DFT results

1. HfO2 (Pca21), polar orthorhombic structure, axes b < c < a, in tension along [001], other stresses relaxed: r2SCAN true stress in tension at 9.4% strain 26.5 GPa, true stress in tension at 9.7% strain 26.1 GPa, true stress in tension at 10% strain 25.4 GPa
2. Mo (Im-3m, cubic), ordered alloy with tungsten at a site fraction x = 1/16 on the molybdenum sublattice, charge-neutral Mo15W cell with Pm-3m symmetry, uniaxial tensile loading along [100], all other stress components relaxed to zero: r2SCAN true stress in tension at 15% strain 30.8 GPa
3. TiO2 (P42/mnm, tetragonal), rutile-type structure, uniaxial tension along [100], other stresses relaxed: r2SCAN (remark: past the first instability in r2SCAN) true stress in tension at 32.5% strain 32.8 GPa, true stress in tension at 35% strain 31.9 GPa
4. PdSi (Pnma), MnP-type structure, axes b < a < c, in tension along [100], other stresses relaxed: r2SCAN true stress in tension at 1% strain 1.73 GPa, true stress in tension at 2.5% strain 3.67 GPa, true stress in tension at 5% strain 6.19 GPa, true stress in tension at 7.5% strain 8.65 GPa, true stress in tension at 10% strain 10.3 GPa, true stress in tension at 12.5% strain 12.0 GPa